Computed values

Crystal  Symmetry  Theory  Result
Sr3MnGe2O9  P-3m1  r2SCAN  V/N 11 A^3/atom
Al5Mo7N14  Cmcm  r2SCAN  elastic shear modulus 205 GPa; modulus of elasticity 497 GPa